First-principles data

PBEsol on HSE06 bands with spin–orbit coupling gives antifluorite Ca2Sn (+1% uniaxial strain along [001]) an isotropically averaged electron mobility μe at 300 K of 137.0 cm²/Vs, an electron mobility parallel to the applied stress at 300 K of 130.1 cm²/Vs, a mean electron mobility transverse to the applied stress at 300 K of 140.5 cm²/Vs, an isotropically averaged hole mobility (T = 300 K) of 11.60 cm²/Vs, a μh along the stress axis at 300 K of 8.294 cm²/Vs and an average hole mobility perpendicular to the stress at 300 K of 13.26 cm²/Vs.